First-principles data

crystal & symmetry & system & theory & shear modulus of elasticity [GPa] & Young's modulus E [GPa] \\
\hline
hexagonal GaNiMn & P6$_{3}$/mmc & - & r2SCAN & 67 & 174 \\
Li3TmNi8 & R3m & - & r2SCAN & 64 & 164 \\
tetragonal RuSc$_{2}$ & I4/mcm & - & r2SCAN & 31 & 84 \\
trigonal V$_{2}$MnAg$_{2}$BaO$_{8}$ & P$\bar{3}$ & - & r²SCAN+U & 30 & 81 \\
cubic Mg$_{3}$NF$_{3}$ & Pm$\bar{3}$m & - & r2SCAN & 92 & 220 \\
anti-K2NiF4-type Ca$_{4}$P$_{2}$O & - & - & r2SCAN & 49 & 117 \\
monoclinic SnSb$_{4}$Te & P2/m & - & r²SCAN+rVV10 & 23 & 60.9 \\
tetragonal CaIF & P4/nmm & - & r2SCAN & 14 & 33 \\
cubic Be$_{4}$PdMg & F$\bar{4}$3m & - & r2SCAN & 128 & 289 \\
Y2MnAl3 & R-3m & - & PBEsol & 61.6 & 147 \\
monoclinic Sc$_{6}$S$_{5}$ & C2/m & - & PBEsol & 52 & 133 \\
Sc9Ga3O2 & P-3m1 & - & r2SCAN & 58.6 & 146 \\
cubic RhSr$_{2}$ & Fm$\bar{3}$m & - & r2SCAN & 12 & 33 \\
rhombohedral AgBa$_{2}$O$_{2}$Cl & R$\bar{3}$m & - & r²SCAN+rVV10 & 14 & 38 \\
hexagonal InSc$_{3}$ & P6$_{3}$/mmc & - & r2SCAN & 43 & 106 \\
Rh2MnAl & Fm-3m & - & r2SCAN & 94 & 243 \\
orthorhombic Sn$_{3}$FeMn$_{2}$ & Cmmm & - & r2SCAN & 49 & 121 \\
monoclinic Zr$_{2}$S$_{3}$ & P2$_{1}$/m & - & r2SCAN & 50 & 125 \\
CuGeON & Pmc21 & - & r2SCAN & 48 & 119 \\
Li3FeIn2O6 & C2/m & - & r²SCAN+U & 55 & 141 \\
AgSc5S8 & F-43m & - & r2SCAN & 23 & 63.5 \\
orthorhombic Sc$_{4}$SiS$_{2}$ & Pnma & spin-restricted & r2SCAN & 46.1 & 118 \\
CoSeO4·5H2O & P-1 & - & r²SCAN+U & 16 & 42 \\
triclinic VNiO$_{3}$ & P$\bar{1}$ & - & r²SCAN+U & 92 & 238 \\